Simulation summary

Crystal  Symmetry  Case  Functional  Remark  Result
W adatom on freestanding monolayer 2H-WS2 under 4% biaxial tensile strain  -  -  rev-vdW-DF2  the adatom has sunk in, nearly as a split interstitial; the same atoms are lower as another defect; such values missed their lab check  transition level above valence band (+1/0) -0.14 eV; transition level below conduction band (+1/0) 1.15 eV; transition level relative to the vacuum level (+1/0) -5.88 eV; transition level above valence band (0/-1) 1.22 eV; transition level below conduction band (0/-1) -0.21 eV; transition level relative to the vacuum level (0/-1) -4.52 eV
monoclinic HfO2  -  Lu_Hf–Nb_Hf pair, most stable geometry for each charge state  DD-r²SCAN  its two charges lie on unlike sites or axes; not checked against measurements  transition level above valence band (0/-1) 4.42 eV; pressure coefficient of the transition level's height above the valence band (0/-1) 21 meV/GPa; pressure coefficient of the transition level's depth below the conduction band (0/-1) -14 meV/GPa
LiNbO3-type LiTaO3  -  Se_O defect  G₀W₀@r²SCAN + r²SCAN relaxation energies  the host's gap is unsure; not converged with the cell's size; not checked against measurements  transition level above valence band (+4/+2) 2.42 eV; transition level above valence band (+2/0) 3.06 eV
O2 Zr1  P42/nmc  Co_Zr defect  r²SCAN with HSE06 band edges  less sure for a partly filled d or f shell; a charge may not be stable; a lower state may be missing; an unsure finite-size correction; the host's gap may be too narrow; this method missed its lab check  transition level above valence band (-4/-5) 5.71 eV; transition level below conduction band (-4/-5) 0.00 eV